[MACE-MPA-0 (machine-learned potential)] MoSi2C3 in #186: elastic constant C44 = 88.02 GPa, Poisson's ratio (Hill average) = 0.257, longitudinal speed of sound in a polycrystal = 8.284 km/s, transverse speed of sound in a polycrystal = 4.741 km/s, elastic Debye temperature = 700.8 K
[DFT-r2SCAN] Ti2MoAu in #123: resistivity from phonons at 300 K (in the basal plane) = 29.79 μΩ cm, resistivity from phonons at 300 K (along c) = 29.80 μΩ cm, electron-phonon coupling constant λ = 0.564, electrons' mean free path at 300 K = 4.081 nm
[DFT-r2SCAN] La2Rh4NiPdB2 in #139, uniaxially strained by -3% along [001]: calculated band gap = 0.00 eV
[DFT (LDA)] MoPtNi2 in I4/mmm (remark: doubtful: it includes the strain energy of another functional's geometry): energy relative to the I-4m2 structure = 57.44 meV/atom
[PET-OMat-S (machine-learned potential)] Pd2CuGa in P4/mmm: volume = 14.2 Å³/atom
[DFT-r2SCAN] Zr4NiCu3 in #123: formation energy = -0.16 eV/atom
[PBEsol+DMFT] Sr2ZrTiO6 in #6: calculated band gap = 5.13 eV
[DFT-r2SCAN] Mg2Zn4S5Te in P3: hole mass (harmonic mean over directions) = 0.487 m_e